Calculated properties

Within LC-ωPBE-D3(BJ)/SMD//B3LYP-D4, the Ge-H bond cleavage of cluster Ge(SiH3)3-H (SiGe model) by HF2⁻(aq) with NH4⁺(aq) (3 additional explicit water molecules, 1 M preassociated etchant, direct pathway without adduct formation) (remark: this method missed its lab check; ωB97M-V's barriers for Ge and SiGe are far above those from measured etch rates) is found to have a Gibbs free energy barrier at 25 °C (largest rise from the reactants or any preceding minimum) of 139.4 kJ/mol and a log10 of the pseudo-first-order Eyring rate constant per bond in s⁻¹ at 25 °C and 1 mol/L preassociated etchant of -11.6. Within HSE06, a complex of Fe incorporated on the Ga sublattice and P incorporated on the N sublattice in gallium mononitride (minimum-energy configuration at every charge state) (remark: not checked against measurements) is found to have a trap level E_t − E_v (+/0) of 0.94 eV, a pressure coefficient of the (+1/0) transition level relative to the valence band maximum of 9 meV/GPa and a shift per unit pressure of the (+1/0) trap depth measured from the conduction band edge, E_C − E_T of 29 meV/GPa. An O atom (bonded to 3 In and 1 Zn at 2.02 to 2.35 Å) in amorphous 3:1:1 indium-gallium-zinc oxide (pristine, quenched model 6) was studied in r2SCAN (remark: such values missed their lab check; a learned potential made the glass), where its ¹⁷O C_Q equals 1.76 MHz and its EFG asymmetry parameter η equals 0.85. Within r2SCAN, a Ga atom (bonded to 4 O at 1.80 to 1.90 Å) in amorphous 5:1:3 indium-gallium-zinc oxide (pristine, quenched model 6) (remark: such values missed their lab check; a learned potential made the glass) is found to have a ⁷¹Ga quadrupolar coupling constant C_Q of -20.1 MHz and an EFG asymmetry parameter η of 0.56. A Zn atom (with a share of the trapped electrons; neighbours O at 1.99, 2.00 and 2.11 Å; nearest metal Ga at 2.37 Å; 1.74 Å from the defect) at an O vacancy holding one H (charge -1; as H on metal; the missing O was bonded to 2 Ga and 1 Zn; nearest metals Ga at 1.6 Å, Zn at 1.7 Å, Ga at 1.9 Å, Ga at 2.9 Å and Zn at 3.4 Å) in amorphous 1:3:2 indium-gallium-zinc oxide was studied in LAK ΔSCF on r²SCAN geometries (remark: not checked against measurements; a learned potential made the glass; it may ionize in a larger cell; metals trap two of the electrons, and in HSE06 such forms are almost never as stable as charge +1; without the cell's charged background, about 0.2 eV higher per unit of positive charge), where its core-electron binding energy shift ΔCEBE of Zn 2p from the Zn mean in the defect-free film equals -0.46 eV. Within HSE06, interstitial S diffusion in argutite (germanium(IV) oxide) (path: the lowest for long-range travel along one line, charge 0) (remark: a rival form or path lies close; not checked against measurements) is found to have a lowest principal value of the migration dipole tensor, P_saddle − ⟨P_ground⟩ with the ground state averaged over its orientations (positive when it dilates the lattice) of -8.2 eV, an intermediate principal value of the saddle-point elastic dipole tensor relative to the orientation-averaged ground state (positive = expansive) of -2.8 eV and a maximum eigenvalue of the elastic dipole difference P_saddle − ⟨P_gs⟩, with ⟨ ⟩ the average over orientations (positive = expansive) of 8.8 eV. SiH2I2 adsorbed on Si-terminated CoSi2(111) precovered with 2.7 Me-amd per nm² (1.49 nm² cell, Me-amd: N,N'-dimethylacetamidinate) was studied in RPBE//rev-vdW-DF2 (remark: the same calculation in rev-vdW-DF2 missed its lab check on clean surfaces; the layer has a lower arrangement that the search missed; the clean surface's cell may differ in width), where its coverage-induced change in adsorption energy from the clean surface (positive if weaker) equals 0.16 eV. One Ar atom in a-MgSiO3 (solute at rest in its lowest-energy site in one amorphous cell, centred 2.27 Å from the nearest atom of the solute-free host, minimum solute–host separation r(Ar–O) = 2.66 Å) was studied in r²SCAN+rVV10 (remark: a learned potential made the glass), where its argon partial charge from Bader analysis equals -0.03 e, its maximum displacement magnitude among the glass matrix atoms equals 0.46 angstrom and its ΔE_strain of the amorphous host equals 0.33 eV. interstitial F at the Σ3 (111)[1-10] symmetric tilt grain boundary in IrAl with the CsCl structure (1 solute atom per 0.62 nm²) was studied in r2SCAN (remark: not checked against measurements; the fracture surfaces are metastable; the host has moments that may be an artifact), where its solute-induced change in the work of separation per solute atom in the Rice-Wang model, lowest-energy site on either fracture surface (negative = embrittling) equals -2.07 eV and its areal change in separation energy caused by the solute, for the most favorable site on either fracture surface equals -0.53 J/m². Within transition-state theory on HSE06-D3(BJ)//r²SCAN+rVV10, the reaction NH3 → NH2* + H* (dissociative adsorption) on clean (110) surface of GaAs (1.35 nm² surface cell) (remark: r2SCAN+rVV10 missed its lab check on barriers) is found to have a lg(r/s⁻¹) per free surface site, gas → TS, 1 Torr, 400 °C of -2.9, a lg(k/s⁻¹), adsorbed state → TS, at 100 °C of -13.6, a lg(k/s⁻¹), adsorbed state → TS, at 200 °C of -7.9, a lg(k/s⁻¹), adsorbed state → TS, at 300 °C of -4.2 and a lg(k/s⁻¹), adsorbed state → TS, at 400 °C of -1.6. Within transition-state theory on RPBE with r²SCAN+rVV10's prefactor, one Al adatom at the triangular-microfaceted B step of the Mg(0001) surface (remark: the same calculation in r2SCAN+rVV10 missed its lab check on barriers; the adatom is metastable, as it's lower once it enters or rearranges the surface; only a scale, as the barrier is under 3 kT) is found to have a terrace site-to-site jump frequency per path at 25 °C of 1.3e+12 s⁻¹, a terrace site-to-site jump frequency per path at 100 °C of 1.5e+12 s⁻¹, a terrace site-to-site jump frequency per path at 250 °C of 1.6e+12 s⁻¹ and a terrace site-to-site jump frequency per path at 400 °C of 1.7e+12 s⁻¹. Within r²SCAN ΔSCF on r²SCAN+rVV10 geometries, a C atom (bonded to H, O and 2 C) of intact adsorbed iPrOH on bare Cu2O(111) (coverage 0.81 per nm²) (remark: not checked against measurements; another termination may be more stable; the surface is metastable, as it has a lower form; includes a rearrangement of the slab) is found to have an initial-state part of the C 1s shift (relative to C bonded to H, O and 2 C in gaseous iPrOH) of 1.62 eV. Within rev-vdW-DF2, the band of the umbrella of CH3 bonded to Al (2 modes per cell) at the reacting site after the step Hf-O-H* + AlMe3 → Hf-O-AlMe2* + CH4 (earlier: HfCl4 binds at O-H and loses Cl as HCl, then H2O replaces the grafted group's Cl with OH, releasing HCl (three times)) on α-cristobalite SiO2(101) with 4.9 single silanols per nm² (1.6 nm² cell) (remark: not checked against measurements; the product may have lower forms) is found to have an infrared intensity I_⊥ (per cell, field perpendicular to the surface plane) of 26 km/mol. Within TASK, an O vacancy near the interface in ZrO2/SiO2/Si(001) (1.0 Å into amorphous ZrO2 from interface 3 (the second SiO2/ZrO2 interface), site bonded to 1 Si + 2 Zr) (remark: one site in one model; shallow levels aren't counted) is found to have a charge state stable for all Fermi levels in the Si band gap of 0.00 e. Within r²SCAN ΔSCF on HSE06 geometries, an O atom (bonded to 3 Al at 1.81 to 2.02 Å; 4.3 Å from the defect's centre; 5.2 Å into the amorphous Al2O3 from the interface) at an O vacancy (charge +2; 5.1 Å into the amorphous Al2O3 from the interface) in a stack of amorphous Al2O3 on amorphous InGaZn4O7 (remark: atoms' shifts narrowly missed their lab check; one small model of the interface; includes a wider rearrangement of the stack) is found to have a core-level shift (CLS) of O 1s from its mean binding energy inside the pristine (defect-free) amorphous Al2O3 of 0.75 eV. the reaction SiH3Cl* → SiH3* + Cl* on Si-terminated MnP-type RhSi(011) (axes b < a < c) precovered with 8.8 Cl per nm² (surface cell area 1.58 nm²) was studied in harmonic transition-state theory on optB88-vdW//rev-vdW-DF2 (remark: the same calculation in rev-vdW-DF2 missed its lab check on clean surfaces' barriers), where its log10(k_f/s⁻¹) at 200 °C equals -5.3, its log10(k_f/s⁻¹) at 300 °C equals -2.3, its log10(k_f/s⁻¹) at 400 °C equals -0.2, its log10 of the reverse rate constant in s⁻¹ at 300 °C, per site at unit coverages equals -0.7 and its log10 of the unblocked reaction probability per gas-surface encounter at 300 °C (no blocking by the layer) equals -14.8. Within ωB97X-D3(BJ), the transition state of the gas-phase ligand exchange Ti(CH3)2Cp2 + AlH3 → TiH(CH3)2Cp + AlH2Cp (step 2 of 2 on the singlet surface) is found to have an absolute frequency of the imaginary mode of 169 cm⁻¹, a r(Ti–Al) for the extra bond linking the two reactants of 2.93 angstrom, a Mayer bond index of the additional Ti–Al bond joining the two reactants of 0.31 and a total Hirshfeld charge of the reactant 1 fragment of 0.11 e. Within HSE06, an Se-substituted N dangling bond with two Si back-bonds near the Si3N4/polar GaN interfaces (a-Si3N4/GaN(0001) Ga-face, interface 1, 5.4 Å into the a-Si3N4) (remark: one site in one model; not checked against measurements) is found to have a passivation reaction energy (negative if exothermic) exchanging atoms with trigonal Se and N2 molecules (Fermi level at mid-gap of GaN) of 0.39 eV. Within B2GP-PLYP-D3(BJ)//ωB97X-D3(BJ), the gas-phase dissociative ionization e⁻ + Si(OMe)3(dmp) → Si(OMe)3⁺ + dmp + 2 e⁻ (dmp: 3-dimethylaminopropyl) (remark: not checked against measurements) is found to have a reaction threshold energy from thermochemistry at 0 K of 9.94 eV. Within LAK on r²SCAN geometries, an O atom (bonded to 2 In and 2 Zn; 3.43 Å from the defect) at an O vacancy holding one H (charge +1; as H on metal; the missing O was bonded to 5 Zn; nearest metals Zn at 1.9 Å, Zn at 2.0 Å, Zn at 2.1 Å, Zn at 2.4 Å and Zn at 2.5 Å) in amorphous In-Zn mixed oxide with a molar In-to-Zn ratio of 1:2 (remark: such values missed their lab check; a learned potential made the glass) is found to have a ¹⁷O C_Q of -2.12 MHz. Within rev-vdW-DF2, the reaction Ir(cod)(Cp)* → Ir(Cp)* + cod* on Ir(211) (cod: 1,5-cyclooctadiene) (remark: this method missed its lab check; an adsorbate's ring lies on the surface, and has nearly left its metal; the barrier may be far too high, as the path may not begin at the reactant's lowest pose; only an estimate, as no saddle converged) is found to have an E_a from the adsorbed reactant of 4.82 eV. Si3H8 adsorbed on Si-terminated C54-TiSi2(111) precovered with 3.7 N(CH3)2 per nm² (1.36 nm² cell) was studied in r²SCAN+rVV10//rev-vdW-DF2 (remark: the same calculation in rev-vdW-DF2 missed its lab check on clean surfaces; an adsorbed state may be short-lived; it may split as it lands), where its adsorbate binding energy (negative = attractive) equals -0.41 eV. Within LAK on r²SCAN geometries, a Zn atom (bonded to 5 O; to 4 O without the defect; 3.43 Å from the defect) at an O vacancy with one H 2.2 Å away (charge -1; as H on metal; the missing O was bonded to 1 In and 2 Ga; the metals nearest to the vacant site are Ga at 1.0 Å, Ga at 1.8 Å, In at 2.7 Å, In at 3.0 Å and Zn at 3.4 Å) in amorphous 2:1:1 indium-gallium-zinc oxide (remark: such values missed their lab check; a learned potential made the glass; metals trap two of the electrons, and in HSE06 such forms are almost never as stable as charge +1) is found to have a zinc-67 quadrupolar coupling C_Q of -29.1 MHz. Within HSE06, Sc on Hf's site next to a vacancy of O in monoclinic HfO2 (space group P21/c) (on the O site with 3 Hf neighbours at a mean 2.08 Å, net spin 1 μB at charge +2 and 0 μB at charge +1) (remark: such values missed their lab check) is found to have an effective phonon energy ħΩ in charge state +2, along the +2/+1 configuration coordinate of 28 meV, a Franck–Condon relaxation energy in charge state +1 after a vertical transition from charge state +2 of 1.46 eV, a dimensionless Huang–Rhys coupling constant S for the defect relaxing in charge state +1 from its charge +2 geometry of 39, an effective phonon energy ħΩ in charge state +1, along the +2/+1 configuration coordinate of 33 meV and a FWHM at 0 K of the luminescence from electron capture by a centre of charge +2 of 0.59 eV.